Computed values

PET-MAD-S 1.6 (machine-learned potential) gives Rb2NaInI2Cl2 (P2/m) an incompressibility of 14 GPa.
PBEsol predicts that Sc3RuAg2 (P4/mmm) has an incompressibility of 108 GPa.